First-principles data

- SrFeOS in Pmmm, #47: PBE mean density of states in a window of roughly ±0.2 eV centred on EF 0.491 states/eV per atom, average vF 3.159 10⁵ m/s, spin polarization near the Fermi level -71.05 %, maximum site-projected spin moment 2.926 Bohr magnetons
- Cd2SbBr in R-3m, #166: TPSS mean density of states in a window of roughly ±0.2 eV centred on EF 0.254 states/eV per atom, average vF 7.119 10⁵ m/s